Computed values

| Compound | Symmetry | Method | Remark | Result | observed |
|---|---|---|---|---|---|
| tetragonal strontium copper oxide (SrCu2O2) | I4_1/amd | r²SCAN+rVV10 | - | magnetic moment 0.00 Bohr magnetons per atom | - |
| hexagonal vanadium mononitride | P6_3/mmc | r²SCAN | - | shear modulus G 231 GPa; elastic modulus 567 GPa | VN (NaCl type, Fm-3m): shear modulus = 142 GPa; VN (cubic, Fm-3m): Young's modulus = 380 GPa (298 K) |
| tetragonal manganese niobium oxide (MnNb2O3) | P4/mmm | SCAN | - | mass density 6.76 g/cm³; DOS at E_F 0.19 per eV per atom | - |
| monoclinic zinc niobium fluoride (ZnNbF6) | P2_1/c | r²SCAN | - | E_f -2.99 eV/atom | - |
| monoclinic yttrium tin vanadium sulfide (YSnVS5) | Pm | r²SCAN+rVV10 | - | E_f -1.28 eV/atom | - |
| tetragonal CuZnCoFeS4 | P-42_1m | r²SCAN+rVV10 | - | largest site-resolved magnetic moment 3.46 μ_B; μ_0M 0.00 T; energy gain of the FM state over the most stable alternative spin configuration -229 meV per magnetic atom | - |
| U4Co3Ni | R3 | r²SCAN | the magnetic order is undecided | largest site-resolved magnetic moment 0.58 μ_B; μ_0M 0.00 T; absolute DOS spin polarization at E_F 0.00 %; energy gain of the FM state over the most stable alternative spin configuration -3 meV per magnetic atom | - |
| monoclinic Mn2GeO5 | C2/c | a test of r²SCAN+U's magnetic order (no splitting calculated) | not an altermagnet | HSE06-calculated average altermagnetic (AM) splitting of opposite-spin bands 0.000 eV | - |
| rhombohedral calcium magnesium zirconium nitride (CaMgZr2N4) | R-3m | r²SCAN | - | E_f -1.68 eV/atom | - |
| Y4N2SeS2 | C2/m | r²SCAN | - | magnetic moment 0.00 Bohr magnetons per atom | - |
| tetragonal lithium tantalum oxide (LiTa27O27) | P4/mmm | r²SCAN | - | mean atomic volume 12.3 Å^3/atom | - |
| Ir2AsO5 | Pnma | r²SCAN | - | E_f -0.89 eV/atom | - |
| tetragonal manganese germanide (Mn4Ge) | I4/m | r²SCAN | - | E(lowest coplanar or collinear) − E(noncoplanar) 0.0 meV per magnetic atom; ∠(S_i, S_j) for the closest spins that are neither parallel nor antiparallel 95 °; net moment per magnetic atom from an unconstrained noncollinear calculation 0.00 μ_B; magnetisation μ₀M with spins free to rotate 0.00 T; energy of the FM state above the lowest magnetic order (collinear or noncollinear) 198 meV per magnetic atom | - |
| rhombohedral intermetallic Ti4Mn2Al | R-3m | r²SCAN | - | E_f -0.17 eV/atom | - |
| Lu2VO5 | C2/c | r²SCAN+U | the magnetic order is undecided | magnetic moment 0.12 Bohr magnetons per atom | - |
| monoclinic intermetallic HfInGa2 | P2/m | r²SCAN | - | magnetic moment 0.00 Bohr magnetons per atom | - |